formula	space group	case	functional	remark	result
Ge3Ga2Se6	R3m	-	MS2	doubtful: it includes the strain energy of another functional's geometry	heat of formation -0.29 eV per atom
α-SnO	P4/nmm	(100) biaxial strain, ε = -1.6%	LDA	-	lowest optical-branch frequency at the BZ center (negative for an imaginary mode) 113.7 cm-1